Computed values

amorphous InGaZnO4, 14 O atoms (those within 4 Å of the defect) at an O vacancy (charge 0; the missing O was bonded to 2 In, 1 Ga and 1 Zn; nearest metals In at 1.9 Å, Zn at 2.0 Å, Ga at 2.0 Å, In at 2.1 Å and Zn at 3.3 Å); r2SCAN meta-GGA (remark: not checked against measurements; a learned potential made the glass); average initial-state O 1s BE shift vs. the same atoms in the defect-free cell: -0.05 eV